Simulation summary

formula & space group & theory & result \\
\hline
tetragonal Cs$_3$WF$_6$ & P4/mnc, tetragonal & r2SCAN+U & magnitude of the W spin magnetic moment with spin-orbit coupling 1.50 μB; total spin moment (SOC included) 2.96 μB per formula unit \\
tetragonal PbGd$_2$O$_2$ & I4/mmm, tetragonal & r²SCAN & DOS at E$_F$ with SOC 0.31 per eV per atom \\